{"compound": "rhombohedral Hf5CN4", "space_group": "R-3m", "method": "r2SCAN", "bare plasma frequency ωpl [eV]": 7.38, "square root of the mean-square Fermi velocity [×10⁵ m/s]": 9.47, "figure of merit ρ0λ [×10⁻¹⁶ Ω m²]": 8.99, "ωp,min [eV]": 6.86, "ωp,max [eV]": 7.63, "resistivity × MFP along the best axis [×10⁻¹⁶ Ω m²]": 8.44}
{"compound": "orthorhombic ZrPdAs", "space_group": "Pmmn", "method": "r2SCAN", "bare plasma frequency ωpl [eV]": 1.75, "square root of the mean-square Fermi velocity [×10⁵ m/s]": 2.38, "figure of merit ρ0λ [×10⁻¹⁶ Ω m²]": 42.3, "ωp,min [eV]": 1.43, "ωp,max [eV]": 2.18, "resistivity × MFP along the best axis [×10⁻¹⁶ Ω m²]": 29.8}
{"compound": "orthorhombic CaIr2O6", "space_group": "Pnma", "method": "r2SCAN", "bare plasma frequency ωpl [eV]": 0.55, "square root of the mean-square Fermi velocity [×10⁵ m/s]": 0.90, "figure of merit ρ0λ [×10⁻¹⁶ Ω m²]": 169, "ωp,min [eV]": 0.30, "ωp,max [eV]": 0.80, "resistivity × MFP along the best axis [×10⁻¹⁶ Ω m²]": 89.3}
{"compound": "orthorhombic Hf2ZrSe", "space_group": "Cmcm", "method": "r2SCAN", "bare plasma frequency ωpl [eV]": 2.93, "square root of the mean-square Fermi velocity [×10⁵ m/s]": 3.75, "figure of merit ρ0λ [×10⁻¹⁶ Ω m²]": 22.6, "ωp,min [eV]": 2.58, "ωp,max [eV]": 3.26, "resistivity × MFP along the best axis [×10⁻¹⁶ Ω m²]": 18.3}
{"compound": "ThCu4Si3", "space_group": "P4/mmm", "method": "r2SCAN", "bare plasma frequency ωpl [eV]": 5.04, "square root of the mean-square Fermi velocity [×10⁵ m/s]": 7.74, "figure of merit ρ0λ [×10⁻¹⁶ Ω m²]": 15.5, "ωp,min [eV]": 3.66, "ωp,max [eV]": 5.61, "resistivity × MFP along the best axis [×10⁻¹⁶ Ω m²]": 12.8}
{"compound": "Mg3Ag4Ga", "space_group": "R-3m", "method": "r2SCAN", "bare plasma frequency ωpl [eV]": 7.49, "square root of the mean-square Fermi velocity [×10⁵ m/s]": 12.6, "figure of merit ρ0λ [×10⁻¹⁶ Ω m²]": 11.3, "ωp,min [eV]": 7.06, "ωp,max [eV]": 7.69, "resistivity × MFP along the best axis [×10⁻¹⁶ Ω m²]": 10.6}
{"compound": "monoclinic Sc4CoZn", "space_group": "C2/c", "method": "r2SCAN", "bare plasma frequency ωpl [eV]": 1.56, "square root of the mean-square Fermi velocity [×10⁵ m/s]": 1.65, "figure of merit ρ0λ [×10⁻¹⁶ Ω m²]": 36.6, "ωp,min [eV]": 1.42, "ωp,max [eV]": 1.70, "resistivity × MFP along the best axis [×10⁻¹⁶ Ω m²]": 33.3}
{"compound": "orthorhombic Ba2GeSe", "space_group": "Cmcm", "method": "r2SCAN+rVV10", "bare plasma frequency ωpl [eV]": 1.60, "square root of the mean-square Fermi velocity [×10⁵ m/s]": 3.93, "figure of merit ρ0λ [×10⁻¹⁶ Ω m²]": 92.0, "ωp,min [eV]": 0.50, "ωp,max [eV]": 2.24, "resistivity × MFP along the best axis [×10⁻¹⁶ Ω m²]": 51.9}
{"compound": "GaBi", "space_group": "C2/m", "method": "r2SCAN+rVV10", "bare plasma frequency ωpl [eV]": 8.73, "square root of the mean-square Fermi velocity [×10⁵ m/s]": 14.0, "figure of merit ρ0λ [×10⁻¹⁶ Ω m²]": 9.49, "ωp,min [eV]": 6.03, "ωp,max [eV]": 9.86, "resistivity × MFP along the best axis [×10⁻¹⁶ Ω m²]": 7.68}
{"compound": "tetragonal HfCuGe", "space_group": "I4/mmm", "method": "r2SCAN", "bare plasma frequency ωpl [eV]": 4.38, "square root of the mean-square Fermi velocity [×10⁵ m/s]": 6.98, "figure of merit ρ0λ [×10⁻¹⁶ Ω m²]": 18.2, "ωp,min [eV]": 3.88, "ωp,max [eV]": 4.61, "resistivity × MFP along the best axis [×10⁻¹⁶ Ω m²]": 16.6}
{"compound": "monoclinic Zr3Pd4As4", "space_group": "Pm", "method": "r2SCAN", "bare plasma frequency ωpl [eV]": 1.03, "square root of the mean-square Fermi velocity [×10⁵ m/s]": 2.66, "figure of merit ρ0λ [×10⁻¹⁶ Ω m²]": 132, "ωp,min [eV]": 0.82, "ωp,max [eV]": 1.14, "resistivity × MFP along the best axis [×10⁻¹⁶ Ω m²]": 101}
{"compound": "tetragonal Mg9ZnGa2", "space_group": "P4/mmm", "method": "r2SCAN", "bare plasma frequency ωpl [eV]": 7.19, "square root of the mean-square Fermi velocity [×10⁵ m/s]": 10.5, "figure of merit ρ0λ [×10⁻¹⁶ Ω m²]": 10.3, "ωp,min [eV]": 6.86, "ωp,max [eV]": 7.35, "resistivity × MFP along the best axis [×10⁻¹⁶ Ω m²]": 9.89}